We ran r2SCAN on Cr on Si's site at the Si core of the Frank partial of vacancy type in SiC in P63mc (4H polytype, Burgers vector 1/4[0001], line along ⟨11-20⟩, fault plane (0001), lowest core structure found, one defect per 12.3 Å of line) (remark: this method missed its lab check in Si) and found that its defect–dislocation interaction energy at EF = Eg/2 above the VBM, attraction counted as positive, charge -1 at the core and 0 in bulk is 1.26 eV, its Eb to the dislocation (q = 0, Eb > 0 attractive) is 1.15 eV and its Eb to the dislocation (q = -1, Eb > 0 attractive) is 2.17 eV.